First-principles data

[DFT (PBEsol)] MoNAs in C2/m: DOS near EF (about ±0.2 eV) = 0.417 states/eV per atom, GH = 63.91 GPa, isotropic Young's modulus in the Voigt–Reuss–Hill (VRH) scheme = 163.9 GPa, Hill-averaged Poisson ratio = 0.282, polycrystalline P-wave velocity = 5.265 km/s, polycrystalline transverse sound velocity = 2.899 km/s
[DFT-LDA] HfPd6Zn in P4/mmm: DOS near EF (about ±0.2 eV) = 0.776 states/eV per atom
[HSE06 hybrid DFT] B19 TiPd in Pmma: DOS near EF (about ±0.2 eV) = 0.785 states/eV per atom, ⟨vF⟩ = 3.912 10⁵ m/s
[DFT (PBEsol)] LaCo5Al2 in I4/mmm: DOS near EF (about ±0.2 eV) = 1.006 states/eV per atom, spin polarisation near the Fermi level = -43.41 %, GH = 62.79 GPa, isotropic Young's modulus in the Voigt–Reuss–Hill (VRH) scheme = 164.6 GPa, c11 = 234.3 GPa, c12 = 71.63 GPa
[HSE06 hybrid DFT] ScCu4Cd in F-43m: DOS near EF (about ±0.2 eV) = 0.378 states/eV per atom, GH = 51.56 GPa, isotropic Young's modulus in the Voigt–Reuss–Hill (VRH) scheme = 133.2 GPa, c11 = 165.2 GPa, c12 = 77.50 GPa, c44 = 57.45 GPa
[DFT (PBEsol)] ReIn in P6/mmm, on the lattice of MnIn: DOS near EF (about ±0.2 eV) = 0.364 states/eV per atom
[DFT (PBEsol)] MgCd2Sb2 in P-3m1: DOS near EF (about ±0.2 eV) = 0.229 states/eV per atom
[TASK] TaWSe3Te in P3m1, +3% biaxial strain in the (0001) plane, other dimensions held: DOS near EF (about ±0.2 eV) = 0.418 states/eV per atom
[BLYP] BaFeRhP2 in I-4m2, -0.5% uniaxial strain along [001]: DOS near EF (about ±0.2 eV) = 0.435 states/eV per atom
[DFT-LDA] Ti3W in Cmcm: DOS near EF (about ±0.2 eV) = 1.577 states/eV per atom
[DFT (PBEsol)] MnPd2PtO6 in Cmmm, +1.5% biaxial strain in the (001) plane, other dimensions held: DOS near EF (about ±0.2 eV) = 0.430 states/eV per atom, spin polarisation near the Fermi level = -42.09 %, maximum site-projected spin moment = 3.377 μB
[HSE06 hybrid DFT] ZnPt2In in Pmm2, +1% biaxial strain in the (010) plane: DOS near EF (about ±0.2 eV) = 0.228 states/eV per atom, ⟨vF⟩ = 12.45 10⁵ m/s, elastic strain energy = 2.473 meV per atom, average in-plane stress (σxx + σyy)/2 (tensile > 0) = 2.548 GPa
[DFT-LDA] HfRuIrGa in F-43m, on the lattice of TiRuIrGa: DOS near EF (about ±0.2 eV) = 0.068 states/eV per atom
[HSE06 hybrid DFT] Ge5C3 in Cm, +2% biaxial strain in the (001) plane, other dimensions held: DOS near EF (about ±0.2 eV) = 0.084 states/eV per atom, elastic strain energy = 10.33 meV per atom, average in-plane stress (σxx + σyy)/2 (tensile > 0) = 5.138 GPa
[r2SCAN+D3(BJ)-ATM] WTiSiN in Pmm2: DOS near EF (about ±0.2 eV) = 0.311 states/eV per atom, ⟨vF⟩ = 4.585 10⁵ m/s, directionally averaged bare plasma frequency = 3.974 eV, orientation-averaged ρλ product = 16.23 10⁻¹⁶ Ω m²
[DFT-LDA] alpha-AuTi3: DOS near EF (about ±0.2 eV) = 1.657 states/eV per atom, ⟨vF⟩ = 1.840 10⁵ m/s
[DFT (PBEsol)] HfTiNbGa in P4mm: DOS near EF (about ±0.2 eV) = 0.994 states/eV per atom, ⟨vF⟩ = 3.411 10⁵ m/s, GH = 47.43 GPa, isotropic Young's modulus in the Voigt–Reuss–Hill (VRH) scheme = 127.1 GPa, c11 = 173.1 GPa, c12 = 130.9 GPa
[HSE06 hybrid DFT] La2Cu2Sn in Immm: DOS near EF (about ±0.2 eV) = 0.603 states/eV per atom
[r2SCAN meta-GGA] TiWNiAl in F-43m: DOS near EF (about ±0.2 eV) = 1.239 states/eV per atom, ⟨vF⟩ = 2.234 10⁵ m/s, directionally averaged bare plasma frequency = 4.026 eV, orientation-averaged ρλ product = 8.013 10⁻¹⁶ Ω m²
[HSE06 hybrid DFT] ZrMoN2 in Pmmn: DOS near EF (about ±0.2 eV) = 0.426 states/eV per atom
[PBEsol+SOC] Mg2Co3Ga in R-3m, -1% biaxial strain in the (0001) plane: DOS near EF (about ±0.2 eV) = 0.848 states/eV per atom, maximum site-projected spin moment = 1.307 μB, largest single-atom μ_orb (magnitude) = 0.084 μB
[OFR2] ZrMgSi in P-6m2: DOS near EF (about ±0.2 eV) = 0.342 states/eV per atom, ⟨vF⟩ = 4.111 10⁵ m/s
[r2SCAN+SOC] RhPt2Zn in Cmmm: DOS near EF (about ±0.2 eV) = 0.740 states/eV per atom, ⟨vF⟩ = 5.002 10⁵ m/s
[HSE06 hybrid DFT] LaScGa2 in Fm-3m: DOS near EF (about ±0.2 eV) = 0.370 states/eV per atom, ⟨vF⟩ = 6.449 10⁵ m/s